Simulation summary

| Compound | Symmetry | System | Theory | Remark | Result |
|---|---|---|---|---|---|
| SiC | P63mc | interstitial N at the Si core of the basal 30° Shockley partial, 4H polytype, Burgers vector 1/3⟨1-100⟩, line along ⟨11-20⟩, glide plane (0001), core structure: glide set, with its core atoms paired along the line, one defect per 12.3 Å of line | r2SCAN meta-GGA | not checked against measurements | +1/-1 charge-state transition energy at the dislocation core, referenced to the bulk valence band edge 1.52 eV; (+3/+1) transition level above the bulk valence band maximum for the defect in bulk material 0.36 eV; (+1/0) transition level above the bulk valence band maximum for the defect in bulk material 0.58 eV; (0/-1) transition level above the bulk valence band maximum for the defect in bulk material 1.67 eV |
| indium(III) phosphide (InP) | F$\bar{4}$3m, no. 216 | Fe_In substitutional defect at a 30° Shockley partial with In core, Burgers vector 1/6⟨112⟩, line along ⟨110⟩, glide plane (111), core structure: glide set, with its core atoms paired along the line, one defect per 16.7 Å of line | r2SCAN meta-GGA | not checked against measurements; includes the potential of a charged line, which depends on the cell | +1/0 charge-state transition energy at the dislocation core, referenced to the bulk valence band edge 0.95 eV |